With DFT-HSE06, we obtain for tetragonal Ba2AlO3Br (space group P4/nmm, #129) an effective mass of electrons of 0.49 m_0.
Calculations on IrCo (space group Pm-3m) with revTPSS (remark: not the ground state) yield an electronic DOS in a window of about ±0.2 eV centered on the Fermi energy of 1.461 states/eV per atom, an average electron speed at the Fermi level of 3.357 10⁵ m/s, a spin polarization near the Fermi level of -20.90 % and a highest spin moment of any atom of 2.056 Bohr magnetons.
Calculations on CdMg3Se2Te2 (space group R3m) with MACE-MPA-0 (machine-learned potential) yield a lowest zone-center optical phonon frequency (negative if imaginary) of 31.26 1/cm.
Calculations on monoclinic C6H8N2O2 (space group P21/c, #14) (at 4 GPa) with DD-RSH-CAM yield a calculated lowest direct band-gap energy E_dir of 4.418 eV.
With SevenNet-l3i5 (machine-learned potential), we obtain for rhombohedral Ga5N3P2 (space group R3m, #160) an incompressibility of 100 GPa.
With DFT-HSE06, we obtain for tetragonal LiCd2GaSe4 (space group I-42m, #121) a calculated lowest direct band-gap energy E_dir of 2.323 eV.
Calculations on orthorhombic MgAl2Se4 (space group Ima2, #46) (Ima2 order) with DFT-PBEsol yield an energy relative to the P-42m ordering of 27.42 meV per atom.
With DFT-r2SCAN, we obtain for tetragonal HfGeO4 (space group P-4m2, #115) a volumetric mass density of 8.329 g/cm3, a mean nearest-neighbour distance of 1.931 Å, a unit-cell parameter a of 3.414 Å, a c of 5.390 Å and an average Ge-site bond length (4 nearest neighbors) of 1.902 Å.
With PET-MAD-S 1.6 (machine-learned potential), we obtain for cubic Rb2LiCdF6 (space group Fm-3m, #225) (+1% biaxial strain in the (001) plane, other dimensions held) a total energy per atom referenced to zero strain of 0.824 meV per atom and a mean in-plane normal stress in the tension-positive convention of 0.881 GPa.
With DFT-HSE06, we obtain for tetragonal CaMgZnSi2 (space group I-4m2, #119) (remark: without LO-TO splitting) a highest-frequency Γ mode without LO–TO splitting of 437 1/cm.
With DFT-PBEsol, we obtain for trigonal BaLuP2O8 (space group P-3m1, #164) (at 2 GPa) a volume of 15.1 Å³ per atom.
Calculations on C8H10 (space group P21/c) (at 4 GPa) with r²SCAN+D3(BJ) yield an effective mass of electrons of 1.47 m_0.